First-principles data

Li2TlBr5 (Cm) by r²SCAN+rVV10 → bulk modulus 10 GPa
BaCuGa3 (Cmcm) by r²SCAN+rVV10 → bulk modulus 62 GPa
CaRu2Ge2 (I4/mmm) by r2SCAN → bulk modulus 113 GPa
Ta3Ru5B2 (P4/mbm) by r²SCAN+rVV10 → bulk modulus 312 GPa
Hf3TaAl2C2 (P3m1) by r²SCAN+rVV10 → bulk modulus 162 GPa
TaNbO4 (Cmmm) by r2SCAN → bulk modulus 261 GPa
KAuCd3 (Cmcm) by r2SCAN → bulk modulus 35 GPa
Y2NiZn (Fm-3m) by r2SCAN → bulk modulus 77 GPa
LiSbO3 (Pnna) by r2SCAN → bulk modulus 116 GPa
CoPt2 (I4/mmm) by r2SCAN → bulk modulus 239 GPa
Li2ZnSnS4 (I-4) by r2SCAN → bulk modulus 43 GPa
MgMnAlO4 (Imma) by r2SCAN → bulk modulus 179 GPa